DFT results

BEEF-vdW gives MoCrPt6 (P4/mmm) (+3% biaxial strain in the (100) plane, other dimensions held) a net magnetic moment μ of 0.55 μ_B/atom. PBEsol+SOC gives tetragonal CoPtNi2Ag4 (I4mm) a net magnetic moment μ of 0.31 μ_B/atom. hybrid DFT (HSE06) gives hexagonal UPt2Al3 (P6/mmm) (remark: not the ground state) a net magnetic moment μ of 0.43 μ_B/atom. SOGGA gives orthorhombic Mn3PtPdNi7 (Pmmm) (at 6 GPa) a net magnetic moment μ of 1.14 μ_B/atom. PBEsol+SOC gives MnCu4ZnGaSn (P4/mmm) a net magnetic moment μ of 0.46 μ_B/atom. DFT (r2SCAN) gives rhombohedral Co5BiO8 (R-3m) a net magnetic moment μ of 0.14 μ_B/atom. LAK predicts that orthorhombic lead iron tantalate (Pmm2) (+2% uniaxial deformation along [001], cell otherwise fixed) (remark: not the ground state) has a net magnetic moment μ of 0.50 μ_B/atom. HSEsol predicts that monoclinic Ti2ZrMoSe8 (P2/m) has a net magnetic moment μ of 0.14 μ_B/atom. DFT-LDA predicts that RuPtPdCu (F-43m) has a net magnetic moment μ of 0.42 μ_B/atom. r2SCAN+D3(BJ) predicts that PtCuF4 (Immm) has a net magnetic moment μ of 0.11 μ_B/atom. BLYP predicts that Fe2WCSn (P4/mmm) (+2% biaxial strain in the (001) plane) has a net magnetic moment μ of 0.74 μ_B/atom. DFT (r2SCAN) gives tetragonal FePt6Ni (P4/mmm) (ε_biax = +2% in the (001) plane, all other strains zero) a net magnetic moment μ of 0.55 μ_B/atom.